DFT results

When (cyclopentadienyl)tris(dimethylamido)hafnium adsorbed on a full inhibitor layer of (dimethylamino)dimethyl(octyl)silane (bound by SiMe2(nOct)(NMe2) + H* → SiC10H23* + C2H7N; 2.8 per nm²), less one molecule per cell, on amorphous SiO2 with 4.1 OH per nm² (1.45 nm² cell) is calculated with transition-state theory on ωB97M-V//r2SCAN+rVV10 (remark: not checked against measurements; a better pose may have been missed; one patch of a glass that a learned potential made; the reference layer relaxed to a lower form; the slab has a lower form; with estimated vibrations), the Arrhenius E_des for intact molecular desorption at 250 °C is 0.88 eV, the base-10 logarithm of the rate constant for desorption of the intact molecule in s⁻¹ at 150 °C is 8.6, the base-10 logarithm of the rate constant for desorption of the intact molecule in s⁻¹ at 250 °C is 10.6 and the base-10 logarithm of the rate constant for desorption of the intact molecule in s⁻¹ at 350 °C is 12.0. When MoF6 adsorbed on a full inhibitor layer of aniline (bound by aniline → C6H6N* + ½ H2; 2.7 per nm²) on clean W(110) (supercell area of 1.48 nm²) is calculated with transition-state theory on rev-vdW-DF2//r2SCAN+rVV10 (remark: not checked against measurements; with estimated vibrations), the Arrhenius E_des for intact molecular desorption at 400 °C is 1.71 eV, the base-10 logarithm of the rate constant for desorption of the intact molecule in s⁻¹ at 250 °C is 0.0, the base-10 logarithm of the rate constant for desorption of the intact molecule in s⁻¹ at 400 °C is 3.7 and the base-10 logarithm of the rate constant for desorption of the intact molecule in s⁻¹ at 550 °C is 6.1. We ran transition-state theory on r2SCAN+rVV10 on Mo(CO)6 adsorbed on a full inhibitor layer of 1,2,4-triazole (bound by triazole → C2H2N3* + ½ H2; 5.6 per nm²), less one molecule per cell, on pristine (100) surface of TiN (supercell area of 1.78 nm²) (remark: not checked against measurements; with estimated vibrations) and found that its Arrhenius E_des for intact molecular desorption at 250 °C is 0.84 eV, its log₁₀ of the Arrhenius prefactor for desorption of the intact molecule, in s⁻¹, at 250 °C is 16.4, its base-10 logarithm of the rate constant for desorption of the intact molecule in s⁻¹ at 150 °C is 6.4, its base-10 logarithm of the rate constant for desorption of the intact molecule in s⁻¹ at 250 °C is 8.4 and its base-10 logarithm of the rate constant for desorption of the intact molecule in s⁻¹ at 350 °C is 9.6. When HfCl4 adsorbed on a full inhibitor layer of FC6H4NH2 (bound by FC6H4NH2 + OH* → C6H5NF* + H2O; 3.3 per nm²) on a-HfO2 with a surface OH coverage of 6.7 per nm² (supercell area of 1.19 nm²) is calculated with transition-state theory on HSE06-D3(BJ)//r2SCAN+rVV10 (remark: not checked against measurements; it binds more strongly between the inhibitors; one patch of a glass that a learned potential made; rates may be too high at low temperature; with estimated vibrations), the Arrhenius E_des for intact molecular desorption at 250 °C is 0.71 eV, the base-10 logarithm of the rate constant for desorption of the intact molecule in s⁻¹ at 150 °C is 9.8, the base-10 logarithm of the rate constant for desorption of the intact molecule in s⁻¹ at 250 °C is 11.4 and the base-10 logarithm of the rate constant for desorption of the intact molecule in s⁻¹ at 350 °C is 12.5. When TiBr4 adsorbed on a full inhibitor layer of butanethiol (bound by BuSH → C4H9S* + ½ H2; 6.1 per nm²), less one molecule per cell, on bare Cu(111) (1.48 nm² cell) is calculated with transition-state theory on rev-vdW-DF2//r2SCAN+rVV10 (remark: not checked against measurements; with estimated vibrations), the Arrhenius E_des for intact molecular desorption at 400 °C is 0.57 eV, the base-10 logarithm of the rate constant for desorption of the intact molecule in s⁻¹ at 250 °C is 11.3 and the base-10 logarithm of the rate constant for desorption of the intact molecule in s⁻¹ at 400 °C is 12.5. We ran transition-state theory on rev-vdW-DF2//r2SCAN+rVV10 on tetrakis(dimethylamido)hafnium adsorbed on a full inhibitor layer of (dimethylamino)trimethylsilane (bound by SiMe3(NMe2) + H* → SiC3H9* + C2H7N; 3.4 per nm²), less one molecule per cell, on OH/H-terminated Si(100)-(2×1) (one of each per dimer, all OH on the same side of the dimer row) (supercell area of 1.18 nm²) (remark: not checked against measurements; with estimated vibrations) and found that its Arrhenius E_des for intact molecular desorption at 250 °C is 0.67 eV, its base-10 logarithm of the rate constant for desorption of the intact molecule in s⁻¹ at 150 °C is 11.1 and its base-10 logarithm of the rate constant for desorption of the intact molecule in s⁻¹ at 250 °C is 12.6. When H2 adsorbed on a full inhibitor layer of CF3COOH (bound by CF3COOH → C2O2F3* + ½ H2; 6.3 per nm²) on clean Ru(0001) (supercell area of 1.57 nm²) is calculated with transition-state theory on rev-vdW-DF2//r2SCAN+rVV10 (remark: r2SCAN+rVV10 missed its lab check on layers' densities and losses), the Arrhenius E_des for intact molecular desorption at 250 °C is 0.37 eV, the base-10 logarithm of the rate constant for desorption of the intact molecule in s⁻¹ at 150 °C is 10.9, the base-10 logarithm of the rate constant for desorption of the intact molecule in s⁻¹ at 250 °C is 11.7, the base-10 logarithm of the rate constant for desorption of the intact molecule in s⁻¹ at 350 °C is 12.3 and the base-10 logarithm of the rate constant for desorption of the intact molecule in s⁻¹ at 450 °C is 12.7. We ran transition-state theory on r2SCAN+rVV10 on (dimethylamino)trimethylsilane adsorbed on bare Ta(110) (1.23 nm² cell) and found that its Arrhenius E_des for intact molecular desorption at 250 °C is 1.15 eV, its log₁₀ of the Arrhenius prefactor for desorption of the intact molecule, in s⁻¹, at 250 °C is 18.4, its base-10 logarithm of the rate constant for desorption of the intact molecule in s⁻¹ at 150 °C is 4.7, its base-10 logarithm of the rate constant for desorption of the intact molecule in s⁻¹ at 250 °C is 7.3, its base-10 logarithm of the rate constant for desorption of the intact molecule in s⁻¹ at 350 °C is 9.1 and its base-10 logarithm of the rate constant for desorption of the intact molecule in s⁻¹ at 450 °C is 10.3. When tetrakis(dimethylamido)hafnium adsorbed on a full inhibitor layer of bis(dimethylamino)dimethylsilane (bound by SiMe2(NMe2)2 + H* → SiC4H12N* + C2H7N; 2.8 per nm²), less one molecule per cell, on native cobalt oxide, modelled as wurtzite CoO(0001) with 5.7 bridging OH/nm² (supercell area of 1.40 nm²) is calculated with transition-state theory on r2SCAN+rVV10 (remark: not checked against measurements; with estimated vibrations), the Arrhenius E_des for intact molecular desorption at 250 °C is 0.71 eV, the log₁₀ of the Arrhenius prefactor for desorption of the intact molecule, in s⁻¹, at 250 °C is 19.1, the base-10 logarithm of the rate constant for desorption of the intact molecule in s⁻¹ at 150 °C is 10.7 and the base-10 logarithm of the rate constant for desorption of the intact molecule in s⁻¹ at 250 °C is 12.3. When H2O adsorbed on a full inhibitor layer of acetylacetone (enol) (bound by Hacac → C5H7O2* + ½ H2; 2.7 per nm²) on bare Co(0001) (1.47 nm² cell) is calculated with transition-state theory on optB88-vdW//r2SCAN+rVV10 (remark: r2SCAN+rVV10 missed its lab check on layers' densities and losses), the Arrhenius E_des for intact molecular desorption at 250 °C is 0.24 eV, the base-10 logarithm of the rate constant for desorption of the intact molecule in s⁻¹ at 150 °C is 11.5, the base-10 logarithm of the rate constant for desorption of the intact molecule in s⁻¹ at 250 °C is 12.0, the base-10 logarithm of the rate constant for desorption of the intact molecule in s⁻¹ at 350 °C is 12.4 and the base-10 logarithm of the rate constant for desorption of the intact molecule in s⁻¹ at 450 °C is 12.6. We ran transition-state theory on optB88-vdW//r2SCAN+rVV10 on tetrakis(ethylmethylamido)hafnium adsorbed on adsorbate-free (010) face of NiSi (Miller indices referred to the Pnma cell with b shortest) (supercell area of 2.26 nm²) (remark: not checked against measurements; the slab has a lower form) and found that its Arrhenius E_des for intact molecular desorption at 250 °C is 2.35 eV, its base-10 logarithm of the rate constant for desorption of the intact molecule in s⁻¹ at 150 °C is -2.9, its base-10 logarithm of the rate constant for desorption of the intact molecule in s⁻¹ at 250 °C is 2.5, its base-10 logarithm of the rate constant for desorption of the intact molecule in s⁻¹ at 350 °C is 6.1 and its base-10 logarithm of the rate constant for desorption of the intact molecule in s⁻¹ at 450 °C is 8.7. We ran transition-state theory on optB88-vdW//r2SCAN+rVV10 on tris(methylcyclopentadienyl)yttrium adsorbed on amorphous Si3N4 with 4.3 NH2 and 4.3 NH per nm² (1.16 nm² cell) (remark: not checked against measurements; one patch of a glass that a learned potential made; the reference surface relaxed to a lower form; the slab has a lower form) and found that its Arrhenius E_des for intact molecular desorption at 250 °C is 1.61 eV, its base-10 logarithm of the rate constant for desorption of the intact molecule in s⁻¹ at 150 °C is 0.2, its base-10 logarithm of the rate constant for desorption of the intact molecule in s⁻¹ at 250 °C is 3.9, its base-10 logarithm of the rate constant for desorption of the intact molecule in s⁻¹ at 350 °C is 6.3 and its base-10 logarithm of the rate constant for desorption of the intact molecule in s⁻¹ at 450 °C is 8.1. When tricarbonyl(trimethylenemethane)ruthenium adsorbed on a full inhibitor layer of ethanol (bound by EtOH + OH* → C2H5O* + H2O; 4.5 per nm²), less one molecule per cell, on hydroxylated monoclinic ZrO2(-111), with 4.5 bridging OH per nm² (1.33 nm² cell) is calculated with transition-state theory on rev-vdW-DF2//r2SCAN+rVV10 (remark: not checked against measurements; with estimated vibrations), the Arrhenius E_des for intact molecular desorption at 250 °C is 0.66 eV, the base-10 logarithm of the rate constant for desorption of the intact molecule in s⁻¹ at 150 °C is 9.6, the base-10 logarithm of the rate constant for desorption of the intact molecule in s⁻¹ at 250 °C is 11.1 and the base-10 logarithm of the rate constant for desorption of the intact molecule in s⁻¹ at 350 °C is 12.1. We ran transition-state theory on r2SCAN+rVV10 on tetrakis(dimethylamido)molybdenum adsorbed on disordered RuO2/Ru(0001) with 3.8 OH nm⁻², a stand-in for ruthenium's native oxide (supercell area of 1.57 nm²) (remark: not checked against measurements; includes a change of the surface's moments; includes a rearrangement of the surface; one patch of a glass that a learned potential made) and found that its Arrhenius E_des for intact molecular desorption at 250 °C is 3.65 eV, its log₁₀ of the Arrhenius prefactor for desorption of the intact molecule, in s⁻¹, at 250 °C is 21.8, its base-10 logarithm of the rate constant for desorption of the intact molecule in s⁻¹ at 150 °C is -21.8, its base-10 logarithm of the rate constant for desorption of the intact molecule in s⁻¹ at 250 °C is -13.4, its base-10 logarithm of the rate constant for desorption of the intact molecule in s⁻¹ at 350 °C is -7.8 and its base-10 logarithm of the rate constant for desorption of the intact molecule in s⁻¹ at 450 °C is -3.8.